Calculations on an O vacancy with 2 N in place of 2 O beside it near the interface of amorphous HfO2 on amorphous In3GaZn2O8 (0.5 Å into the amorphous In3GaZn2O8 from interface 1) with TASK (remark: one site in one model; a metastable level in HSE06; the glass itself may hold the carrier; the defect moves or rebonds away from this site; a nearby site is lower; a lower state of another sort isn't counted; includes a wider rearrangement of the stack; the same calculation in HSE06 missed its lab check) yield a Fermi level above the amorphous In$_3$GaZn$_2$O$_8$ VBM at which charge states +4 and +3 have equal formation energy of 1.46 eV.
Calculations on the complex formed by the oxygen self-interstitial and arsenic on the silicon site in alpha-quartz SiO$_2$ (charge 0, spin 1/2, about C1 symmetry, nucleus: As with 5 O at 1.71 to 1.78 Å, part of the defect, 1.72 Å from the atom with the most spin) with DD-PBE0 on HSE06 geometries yield a C$_Q$(⁷⁵As) of -51.8 MHz and a Voronoi atomic spin population ρ of -0.023 electrons.
Calculations on gaseous MoO2⁺ (doublet, cation of: molybdenum dioxide) with ωB97X-D3(BJ) yield a vibrational wavenumber in the harmonic approximation (mode 1 out of 3, lowest first) of 356 1/cm, a vibrational wavenumber in the harmonic approximation (mode 2 out of 3, lowest first) of 1056 1/cm and a vibrational wavenumber in the harmonic approximation (mode 3 out of 3, lowest first) of 1146 1/cm.
With B2GP-PLYP-D3(BJ)//ωB97X-D3(BJ), we obtain for the gas-phase dissociation SnCl4(PMe3) → SnCl4 + PMe3 (remark: not checked against measurements) an energy required to break the bond at T = 0 K of 1.01 eV.
With HISS, we obtain for nitrogen on the oxygen site in β-Ga$_2$O$_3$ (O site with Ga coordination number 3 and average bond distance 1.91 Å, supercell moment 0 μB for charge +3, 1 μB for charge +2, metastable atomic arrangement for charge +3) (remark: one charge is never the lowest (negative U); a lower electronic state was found; such values missed their lab check) a full width at half maximum of the emission band at 0 K for electron capture at charge +3 of 0.63 eV.
Calculations on ZnO (P63mc) at a doping level of 2.6×10²¹ cm⁻³ (6.25% substitution of Zn by In) (periodic dopants in the neutral charge state, lattice vectors of the r2SCAN-relaxed undoped host, spin-orbit effects omitted) with r2SCAN meta-GGA (remark: the same calculation in HSE06 missed its lab check) yield a calculated electron-induced band gap change in the pristine host (jellium model, equal carrier density) of -0.057 eV, an increase in the optical gap ΔE$_g$,opt (undoped host, equal electron density in jellium) of 1.958 eV, a m*$_e$,opt of the undoped host at matched carrier density with jellium compensation of 0.583 m₀ and a bare plasma frequency ω$_p$ of the dopant-free host with equally many electrons in jellium of 2.50 eV.
Calculations on the reaction Si-O + HCl → Si-Cl + H-O of one molecule with one Si-O bond in SiO$_2$ glass with six Si atoms per OH group (represented by Si$_{36}$O$_{75}$H$_6$) (representative scissile bond of 1.64 Å, attacked Si center 4-fold coordinated by O, departing O 2-fold by Si with a bond angle of 132°) with r²SCAN+rVV10 (remark: the glass is a bond-switching model; the highest of 2 saddles; includes a lasting rearrangement of the glass) yield a ΔZPE‡ relative to the separated gas molecule and glass host of 0.00 eV.
Calculations on the complex formed by a hydrogen interstitial defect and chlorine on the carbon site in 4H-SiC (ground-state configuration in each charge state) with r2SCAN meta-GGA (remark: not checked against measurements) yield an algebraically smallest eigenvalue of P$_{ij}$, the elastic dipole tensor, in the 0 charge state (positive if the crystal expands) of 19.8 eV, an intermediate principal elastic dipole component, charge 0 (sign convention: positive = expansive) of 19.9 eV and a largest principal value of the elastic dipole tensor in charge state 0 (positive for lattice expansion) of 24.9 eV.